DFT results

Compound & System & Functional & Remark & Result \\
\hline
F-43m GaAs(110) on Pm-3m PbTiO3(110) & - & r2SCAN+rVV10 with HSE06 band edges & - & valence offset (film less substrate) 2.26 eV; conduction offset (film less substrate) 0.86 eV \\
Si(111)/NiSi(100) heterointerface with Se atoms occupying Si sites & 1.3×10¹⁴ per cm² & HSE06 & the contact is strongly strained; an idealized interface; the same calculation in r2SCAN failed its lab check & energy relative to the main interface site (in place of Si, in the interior of Si) 1.68 eV; energy relative to the main interface site (in place of Si, in the third atomic layer of Si) 0.75 eV; energy relative to the main interface site (in place of Si, in the first atomic layer of Si) 0.00 eV; energy relative to the main interface site (in place of Si, in the interior of NiSi) 1.20 eV \\
HfN(100) [Fm3̄m]/SiO₂(110) [I4̄2d] & - & r2SCAN+rVV10 with HSE06 band edges & this method failed a lab check: a barrier's change between two metals on one substrate & electron barrier 2.21 eV; hole barrier 5.62 eV \\
P42/nmc ZrO2(100) on F-43m ZnS(100) & - & r2SCAN+rVV10 & - & work of separation 1.09 J/m²; shortest distance across 1.94 Å; interface dipole -1.18 eV \\